Simulation summary

## zinc oxide in P6<sub>3</sub>mc, I<sub>1</sub> stacking fault on (0001)
PBEsol on r2SCAN geometries results
remark: not checked against measurements
fault energy per unit area: 26.7 mJ/m²

## beryllium oxide in P6<sub>3</sub>mc, (0001) I2 intrinsic stacking fault, compressed by 3% perpendicular to the plane, with the work term for that constant stress included
r²SCAN results
remark: not checked against measurements
fault energy per unit area: 99.7 mJ/m²

## zinc sulfide in F-43m, coherent twin boundary with (111) as the twin plane, rotational twin, 3% compressive strain normal to the plane, including the work against the corresponding constant stress
HSE06 on r2SCAN geometries results
remark: not checked against measurements
fault energy per unit area: 5.3 mJ/m²

## Ti in P63/mmc, I1 stacking fault on (0001)
LDA on r2SCAN geometries results
remark: not checked against measurements
fault energy per unit area: 194 mJ/m²

## indium arsenide in P6<sub>3</sub>mc, embedded four-layer slab with cubic stacking on (0001), both interfaces combined
r²SCAN results
remark: not checked against measurements
fault energy per unit area: -59.1 mJ/m²
unrelaxed fault energy: -58.0 mJ/m²

## iridium in Fm-3m, intrinsic-type stacking fault on the (111) plane, short repeat cell
PBEsol on r2SCAN geometries results
remark: the same calculation in r2SCAN missed its lab check on alloys
fault energy per unit area: 405 mJ/m²

## Ag in Fm-3m, intrinsic stacking fault on (111)
LDA on r2SCAN geometries results
fault energy per unit area: 28.9 mJ/m²

## cadmium selenide in P6<sub>3</sub>mc, (11-20) prismatic stacking fault, fault vector 1/2[1-101]
r²SCAN results
remark: not checked against measurements
fault energy per unit area: 223 mJ/m²